## Zn15CdS10Te6 [P3m1, #156], mid pair
r²SCAN+SOC results
remark: doubtful: it includes the strain energy of another functional's geometry
binding energy Eb of the defect pair (negative for attraction): -0.040 eV

## Mg12B23C [C2, #5], mid pair
DFT-HSE06 results
remark: doubtful: it includes the strain energy of another functional's geometry
binding energy Eb of the defect pair (negative for attraction): -0.007 eV

## Ti2TaNbAl10Hg2 [Pmm2, #25], dopants close together
BLYP results
remark: doubtful: it includes the strain energy of another functional's geometry
binding energy Eb of the defect pair (negative for attraction): -0.813 eV

## Mg7AgSi4 [Cm, #8], widely separated impurity pair
DFT-HSE06 results
remark: doubtful: it includes the strain energy of another functional's geometry
binding energy Eb of the defect pair (negative for attraction): 0.070 eV

## Fe25Ir2 [R3m, #160], widely separated impurity pair
DFT-r2SCAN results
remark: doubtful: it includes the strain energy of another functional's geometry
binding energy Eb of the defect pair (negative for attraction): 1.171 eV

## Hf15B3C2N10 [C2/m], close pair
HSE12s results
remark: doubtful: it includes the strain energy of another functional's geometry
binding energy Eb of the defect pair (negative for attraction): 0.100 eV

## Si15Cl [Cm, #8], widely separated impurity pair
DFT (LDA) results
remark: doubtful: it includes the strain energy of another functional's geometry
binding energy Eb of the defect pair (negative for attraction): -1.758 eV

## Ta6SbAs8P3 [P1, #1], dopants close together
r²SCAN+SOC results
remark: doubtful: it includes the strain energy of another functional's geometry
binding energy Eb of the defect pair (negative for attraction): -0.049 eV